{"formula": "In-Ga-Zn oxide (amorphous, 1:4:1 metal atomic ratio)", "case": "O atom (bonded to 1 In and 2 Ga; 2.69 Å from the defect) at interstitial H (charge +1; as a hydroxyl; nearest metals Ga at 2.4 Å, In at 2.8 Å, Ga at 2.8 Å, Ga at 3.0 Å and In at 3.1 Å)", "xc": "DFT (r2SCAN)", "remark": "such values missed their lab check; a learned potential made the glass", "quadrupole coupling C_Q of ¹⁷O [MHz]": -4.48, "field-gradient asymmetry η": 0.58}
{"formula": "amorphous gallium zinc oxide with an atomic Ga:Zn ratio of 1:1", "case": "O atom (bonded to 3 Ga; 3.79 Å from the defect) at an O vacancy (charge 0; the missing O was bonded to 1 Ga and 2 Zn; nearest metals Ga at 1.5 Å, Zn at 1.8 Å, Zn at 2.1 Å, Ga at 2.8 Å and Ga at 3.3 Å)", "xc": "DFT (r2SCAN)", "remark": "such values missed their lab check; a learned potential made the glass; the sign means little, as η is near 1", "quadrupole coupling C_Q of ¹⁷O [MHz]": -3.95, "field-gradient asymmetry η": 0.92}
{"formula": "amorphous indium zinc oxide with an atomic In:Zn ratio of 2:1", "case": "O atom (bonded to 3 In and 1 Zn; 2.58 Å from the defect) at interstitial H (charge -1; as a hydroxyl; nearest metals Zn at 2.1 Å, Zn at 2.4 Å, In at 2.7 Å, In at 2.8 Å and In at 2.9 Å)", "xc": "HSE06 on r²SCAN geometries", "remark": "such values missed their lab check; a learned potential made the glass; it may ionize in a larger cell; metals trap two of the electrons, and in HSE06 such forms are almost never as stable as charge +1", "quadrupole coupling C_Q of ¹⁷O [MHz]": 1.32}
{"formula": "amorphous indium gallium oxide with an atomic In:Ga ratio of 2:1", "case": "O atom (bonded to 3 In and 1 Ga; 3.84 Å from the defect) at an O vacancy holding two H (charge 0; as two H on metals; the missing O was bonded to 2 In and 2 Ga; nearest metals In at 1.9 Å, Ga at 2.1 Å, In at 2.1 Å, Ga at 2.9 Å and Ga at 3.4 Å)", "xc": "HSE06 on r²SCAN geometries", "remark": "such values missed their lab check; a learned potential made the glass; includes a lasting rearrangement of the glass", "quadrupole coupling C_Q of ¹⁷O [MHz]": -2.65}
{"formula": "amorphous gallium zinc oxide with an atomic Ga:Zn ratio of 1:5", "case": "O atom (bonded to 2 Ga and 1 Zn at 1.82 to 1.98 Å), pristine structure from quench run 3", "xc": "LAK on r²SCAN geometries", "remark": "such values missed their lab check; a learned potential made the glass", "quadrupole coupling C_Q of ¹⁷O [MHz]": 4.24}
{"formula": "amorphous indium gallium oxide with an atomic In:Ga ratio of 1:2", "case": "O atom (bonded to 2 In and 1 Ga; 3.33 Å from the defect) at an O vacancy (charge +2; the missing O was bonded to 1 In and 2 Ga; nearest metals In at 2.4 Å, Ga at 2.5 Å, Ga at 2.6 Å, Ga at 2.8 Å and Ga at 3.2 Å)", "xc": "HSE06 on r²SCAN geometries", "remark": "such values missed their lab check; a learned potential made the glass; includes a lasting rearrangement of the glass", "quadrupole coupling C_Q of ¹⁷O [MHz]": 4.90}
{"formula": "amorphous gallium zinc oxide with an atomic Ga:Zn ratio of 2:1", "case": "O atom (neighbours Ga at 1.86 Å (which has 5 O), Ga at 1.87 Å (4 O), Zn at 1.94 Å (3 O); 2.48 Å from the defect) at an O vacancy with one H 2.8 Å away (charge -1; as H on metal; the missing O was bonded to 2 Ga and 1 Zn; the metals nearest to the vacant site are Ga at 1.5 Å, Ga at 1.5 Å, Zn at 2.6 Å, Ga at 3.5 Å and Zn at 3.5 Å)", "xc": "HSE06 on r²SCAN geometries", "remark": "such values missed their lab check; a learned potential made the glass; metals trap two of the electrons", "quadrupole coupling C_Q of ¹⁷O [MHz]": 5.26, "field-gradient asymmetry η": 0.61}
{"formula": "amorphous In-Ga-Zn oxide (In:Ga:Zn = 2:1:2)", "case": "O atom (bonded to 2 Ga and 1 Zn; 2.65 Å from the defect) at an O vacancy holding one H (charge +1; as H on metal; the missing O was bonded to 2 In and 1 Zn; nearest metals In at 2.0 Å, Zn at 2.1 Å, In at 2.1 Å, Zn at 2.9 Å and Ga at 3.6 Å)", "xc": "LAK on r²SCAN geometries", "remark": "such values missed their lab check; a learned potential made the glass", "quadrupole coupling C_Q of ¹⁷O [MHz]": 5.76}
{"formula": "In-Ga-Zn oxide (amorphous, 3:1:1 metal atomic ratio)", "case": "O atom (bonded to 2 In and 1 Ga; 2.52 Å from the defect) at an O vacancy with one H 3.9 Å away (charge -1; as H on metal; the missing O was bonded to 2 In and 1 Zn; the metals nearest to the vacant site are Ga at 1.1 Å, Zn at 1.8 Å, Zn at 2.0 Å, In at 3.3 Å and Zn at 3.4 Å)", "xc": "LAK on r²SCAN geometries", "remark": "such values missed their lab check; a learned potential made the glass; it may ionize in a larger cell; metals trap two of the electrons, and in HSE06 such forms are almost never as stable as charge +1", "quadrupole coupling C_Q of ¹⁷O [MHz]": 4.94}
{"formula": "In-Ga-Zn oxide (amorphous, 4:1:1 metal atomic ratio)", "case": "O atom (bonded to 1 In and 2 Ga at 1.80 to 2.08 Å), pristine structure from quench run 6", "xc": "LAK on r²SCAN geometries", "remark": "such values missed their lab check; a learned potential made the glass", "quadrupole coupling C_Q of ¹⁷O [MHz]": 5.02}
{"formula": "In-Ga-Zn oxide (amorphous, 1:2:1 metal atomic ratio)", "case": "O atom (bonded to 1 In, 2 Ga and 1 Zn; 3.20 Å from the defect) at interstitial H (charge +1; as a hydroxyl; nearest metals Zn at 2.2 Å, Zn at 2.6 Å, Ga at 2.7 Å, Ga at 2.8 Å and In at 2.9 Å)", "xc": "HSE06 on r²SCAN geometries", "remark": "such values missed their lab check; a learned potential made the glass", "quadrupole coupling C_Q of ¹⁷O [MHz]": -2.06}
{"formula": "amorphous Ga2O3", "case": "O atom (bonded to 3 Ga at 1.85 to 1.89 Å) (the higher in coupling of 2 such), pristine structure from quench run 7", "xc": "LAK on r²SCAN geometries", "remark": "such values missed their lab check; a learned potential made the glass", "quadrupole coupling C_Q of ¹⁷O [MHz]": 5.33}
{"formula": "amorphous indium zinc oxide with an atomic In:Zn ratio of 5:1", "case": "O atom (bonded to 3 In and 1 Zn; 3.34 Å from the defect) at interstitial H (charge +1; as a hydroxyl; nearest metals In at 2.6 Å, In at 2.8 Å, In at 2.9 Å, In at 2.9 Å and In at 3.1 Å)", "xc": "HSE06 on r²SCAN geometries", "remark": "such values missed their lab check; a learned potential made the glass; the sign means little, as η is near 1", "quadrupole coupling C_Q of ¹⁷O [MHz]": 1.08}
{"formula": "amorphous indium zinc oxide with an atomic In:Zn ratio of 1:2", "case": "O atom (bonded to 1 In and 3 Zn; 3.34 Å from the defect) at an O vacancy holding two H (charge +2; as one H on metal and a hydroxyl; the missing O was bonded to 2 In and 1 Zn; nearest metals Zn at 1.9 Å, In at 2.0 Å, In at 2.0 Å, In at 3.2 Å and Zn at 3.9 Å)", "xc": "HSE06 on r²SCAN geometries", "remark": "such values missed their lab check; a learned potential made the glass; the sign means little, as η is near 1", "quadrupole coupling C_Q of ¹⁷O [MHz]": 1.90}
{"formula": "amorphous gallium zinc oxide with an atomic Ga:Zn ratio of 1:2", "case": "O atom (bonded to 1 Ga and 3 Zn at 1.91 to 2.04 Å), pristine structure from quench run 5", "xc": "r²SCAN with semicore states", "remark": "such values missed their lab check; a learned potential made the glass", "quadrupole coupling C_Q of ¹⁷O [MHz]": -1.84}
{"formula": "amorphous Ga-Zn oxide (Ga:Zn = 5:1)", "case": "O atom (bonded to 3 Ga; 3.45 Å from the defect) at an O vacancy (charge +2; the missing O was bonded to 4 Ga; nearest metals Ga at 2.0 Å, Ga at 2.1 Å, Ga at 2.3 Å, Ga at 2.4 Å and Ga at 3.6 Å)", "xc": "LAK on r²SCAN geometries", "remark": "such values missed their lab check; a learned potential made the glass", "quadrupole coupling C_Q of ¹⁷O [MHz]": 5.11}
{"formula": "In-Ga-Zn oxide (amorphous, 1:1:2 metal atomic ratio)", "case": "O atom (of a hydroxyl; neighbours Ga at 1.85 Å (which has 4 O), Zn at 1.97 Å (4 O); H at 0.996 Å; 1.0 Å from the defect) at interstitial H (charge -1; as a hydroxyl; nearest metals Ga at 2.3 Å, Zn at 2.5 Å, Ga at 2.5 Å, Ga at 2.8 Å and Zn at 3.0 Å)", "xc": "LAK on r²SCAN geometries", "remark": "such values missed their lab check; a learned potential made the glass; metals trap two of the electrons, and in HSE06 such forms are almost never as stable as charge +1; includes a lasting rearrangement of the glass", "quadrupole coupling C_Q of ¹⁷O [MHz]": 5.73, "field-gradient asymmetry η": 0.60}
{"formula": "In-Ga-Zn oxide (amorphous, 1:1:4 metal atomic ratio)", "case": "O atom (bonded to 1 In and 2 Zn; 2.88 Å from the defect) at an O vacancy holding one H (charge -1; as H on metal; the missing O was bonded to 1 Ga and 2 Zn; nearest metals Zn at 1.4 Å, Ga at 1.8 Å, Zn at 2.0 Å, Zn at 3.4 Å and In at 3.6 Å)", "xc": "HSE06 on r²SCAN geometries", "remark": "such values missed their lab check; a learned potential made the glass; it may ionize in a larger cell; metals trap two of the electrons, and in HSE06 such forms are almost never as stable as charge +1", "quadrupole coupling C_Q of ¹⁷O [MHz]": 5.12}
{"formula": "amorphous In2O3", "case": "O atom (bonded to 4 In; 3.22 Å from the defect) at an O vacancy (charge +2; the missing O was bonded to 3 In; nearest metals In at 2.0 Å, In at 2.1 Å, In at 2.2 Å, In at 3.4 Å and In at 3.6 Å)", "xc": "LAK on r²SCAN geometries", "remark": "such values missed their lab check; a learned potential made the glass; the sign means little, as η is near 1", "quadrupole coupling C_Q of ¹⁷O [MHz]": -2.60}
{"formula": "In-Ga-Zn oxide (amorphous, 2:3:1 metal atomic ratio)", "case": "O atom (bonded to 1 In, 1 Ga and 1 Zn; to 1 In, 1 Ga and 2 Zn without the defect; 2.23 Å from the defect) at an O vacancy (charge +2; the missing O was bonded to 2 Ga and 1 Zn; nearest metals Ga at 1.7 Å, Ga at 2.3 Å, Zn at 2.5 Å, Ga at 3.4 Å and Zn at 3.7 Å)", "xc": "HSE06 on r²SCAN geometries", "remark": "such values missed their lab check; a learned potential made the glass; includes a lasting rearrangement of the glass", "quadrupole coupling C_Q of ¹⁷O [MHz]": 5.25}
{"formula": "In-Ga-Zn oxide (amorphous, 5:1:6 metal atomic ratio)", "case": "O atom (bonded to 4 Zn at 1.88 to 2.01 Å), pristine structure from quench run 6", "xc": "LAK on r²SCAN geometries", "remark": "such values missed their lab check; a learned potential made the glass", "quadrupole coupling C_Q of ¹⁷O [MHz]": 2.49}
{"formula": "amorphous In-Ga oxide (In:Ga = 3:1)", "case": "O atom (bonded to 3 In; 3.38 Å from the defect) at an O vacancy holding one H (charge -1; as H on metal; the missing O was bonded to 2 In and 2 Ga; nearest metals Ga at 1.8 Å, In at 2.3 Å, In at 2.6 Å, Ga at 3.4 Å and Ga at 3.5 Å)", "xc": "DFT (r2SCAN)", "remark": "such values missed their lab check; a learned potential made the glass; the structure isn't a minimum in HSE06; it may ionize in a larger cell; metals trap two of the electrons, and in HSE06 such forms are almost never as stable as charge +1; includes a lasting rearrangement of the glass", "quadrupole coupling C_Q of ¹⁷O [MHz]": 4.49, "field-gradient asymmetry η": 0.09}
{"formula": "amorphous InGaZnO4 quenched at 3 K/ps", "case": "O atom (bonded to 1 In, 2 Ga and 1 Zn; 3.07 Å from the defect) at interstitial H (charge +1; as a hydroxyl; nearest metals Ga at 2.5 Å, In at 2.7 Å, Ga at 2.9 Å, In at 3.1 Å and Zn at 3.1 Å)", "xc": "HSE06 on r²SCAN geometries", "remark": "such values missed their lab check; a learned potential made the glass", "quadrupole coupling C_Q of ¹⁷O [MHz]": -2.81}
{"formula": "amorphous In-Zn oxide (In:Zn = 1:5)", "case": "O atom (bonded to 2 In and 2 Zn; 3.29 Å from the defect) at an O vacancy holding one H (charge +1; as H on metal; the missing O was bonded to 2 In and 2 Zn; nearest metals Zn at 1.9 Å, In at 2.2 Å, In at 2.4 Å, Zn at 2.7 Å and Zn at 3.6 Å)", "xc": "LAK on r²SCAN geometries", "remark": "such values missed their lab check; a learned potential made the glass", "quadrupole coupling C_Q of ¹⁷O [MHz]": 4.06}